| crystal | symmetry | system | functional | remark | result |
|---|---|---|---|---|---|
| Be1 Cd3 S2 Se2 | R3m | biaxially strained by +1% in the (10$\bar{1}$0) plane, cell otherwise fixed | LDA | - | theoretical band gap 0.6 eV |
| Ga1 In1 La1 | P3m1 | - | HSE06 | - | formation energy -0.7 eV per atom |
| Li2Ba2ZrSe3S2 | C2/m | - | r2SCAN | doubtful: the cell and its end members may not have kept one structure | energy of mixing from Li2Ba2ZrS5 and Li2Ba2ZrSe5 in the C2/m structure 15.12 meV/atom |
| SrTiP2O8 | C2/m | - | HSE06 | - | theoretical smallest direct gap 4.407 eV |